First-principles data

Compound; Space group; System; Theory; Result
Co₂Lu₂Y₂Mg₃; P2/m, no. 10; -; r²SCAN; "calculated density 5.727 g/cm3; avg. NN distance rNN 2.712 Å; unit cell dimension a 7.453 Å; unit-cell edge length b 3.619 Å; cell length c 8.204 Å; angle between the a and c axes of the conventional cell 109.7 degrees"
W₄BaO₁₂; Im-3m, no. 229; Ti_W center, 1-in-8 replacement; r²SCAN; "unit cell dimension a 7.723 Å; ⟨dNN⟩ (dopant site, 6-fold coordination) 1.980 Å; ΔV_atom/V_atom 0.022 %"
InTl₂ScBr₆; R3, no. 146; Sc_Tl⁰ center (site 2 of 2), 30-atom supercell; DFT-LDA; "net spin magnetisation per cell 0.000 μ_B; highest spin moment of any atom 0.000 μ_B"
stannite CdCu₂SiTe₄; I-42m, no. 121; -; evGW@r2SCAN; "computed largest energy gap near the Fermi level 0.918 eV; computed HOMO-LUMO energy gap ΔEHL 0.918 eV"
Ni₂PTe₂; P6₃/mmc, no. 194; Al_Ni center, 1-in-12 replacement; vdW-DF2; electronic density of states near the Fermi level (within about 0.4 eV) 0.521 states/eV per atom
IrFe₃Sc₂; R-3m, no. 166; Ni_Fe center, 1-in-12 replacement; optB88-vdW; "electronic density of states near the Fermi level (within about 0.4 eV) 0.926 states/eV per atom; spin polarisation of the electronic states near the Fermi level -15.98 %; net spin magnetisation per cell 17.53 μ_B; highest spin moment of any atom 1.803 μ_B"
BiTaO4; Pnc2; Ga substituting for Bi, 1 in 4; r²SCAN; energy of substitution -0.8 eV
Y₄SiGeS₂; I-4m2, no. 119; P_Ge center, 1-in-4 replacement; r²SCAN; "unit cell dimension a 5.699 Å; cell length c 11.44 Å; ⟨dNN⟩ (dopant site, 6-fold coordination) 2.835 Å; ΔV_atom/V_atom -0.736 %"